DFT results

compound & system & theory & shortest bond length from Al to the ligand's phosphoryl O [Å] & longest bond length from Al to the ligand's phosphoryl O [Å] & Al–OH bond length [angstrom] & d_min(Al–OH2) [angstrom] & longest Al–OH2 bond length [angstrom] \\
\hline
aqueous species Al(HP2O7)(OH)(H2O)3⁻ & octahedral, singlet, ligand bound by 2 phosphoryl O, protonated at phosphoryl O; ligand, in any protonation state: pyrophosphate & B3LYP-D4/C-PCM with no outer waters & 1.853 & 1.892 & 1.831 & 1.968 & 1.977 \\